Simulation summary

[EV93] Na2BeS2 in C2/c, N substituting for S, 1 in 12 (remark: doubtful): calculated max. energy gap near EF = 2.853 eV